Q: What does HSE06 give for hexagonal ZrCoZn [P-62m] (remark: doubtful: it relaxed to a cell whose proportions differ from the given one's by over 8%)?
A: The formation energy is -0.10 eV/atom.

Task: estimate the r2SCAN result for a neutral silicon-on-gold antisite (4-fold site) in tetragonal GdAu$_2$Si$_2$ [P4/nmm] (30-site supercell).
Answer: density of states within about 0.4 eV of the Fermi level 0.280 states/eV per atom, spin polarisation near the Fermi level -7.19 %, net spin moment of the cell 42.39 μB and largest spin moment on one atom 6.802 μB

Q: What does PBEsol give for a (100) slab of tetragonal Ti$_3$Ag [P4/nmm] (7.2-Å-thick slab) (remark: doubtful: the cells may differ in a second way, such as a distortion that only some of them made, so their differences needn't come from the stated change)?
A: The density of states within about 0.2 eV of the Fermi level is 1.171 states/eV per atom.

Task: estimate the HSE06 result for substitutional zinc on the nickel site in hexagonal Y$_2$NiGe$_3$ [P6/mmm] (1 in every 4 substituted).
Answer: density of states within about 0.4 eV of the Fermi level 0.291 states/eV per atom